## YPt3Ge (P4mm)
DFT (r2SCAN) results
net magnetic moment μ: 0.00 Bohr magnetons per atom

## SrNi2(AsO4)2 (I41cd)
r²SCAN+U results
modulus of rigidity: 54 GPa
elastic modulus: 139 GPa

## hexagonal InGaO3 (P63/mmc), (21-30) facet
r²SCAN+rVV10 results
surface energy per unit area: 1.58 J m-2

## Ba2PbBiO6 (C2/m)
DFT (r2SCAN) results
volume per atom: 16.2 Å3/atom

## MnFe6Si (Cmmm)
DFT (r2SCAN) results
formation energy: -0.05 eV/atom

## Ba3Ir(CN)3 (P63/m)
DFT (r2SCAN) results
volume per atom: 21.6 Å3/atom

## In2AlAs3 (I-4m2)
hybrid DFT (HSE06) results
calculated smallest direct band-gap energy Eg,dir: 1.13 eV
calculated Eg (with SOC): 1.01 eV

## X2-scandium oxyorthosilicate
r²SCANh results
calculated Eg: 6.08 eV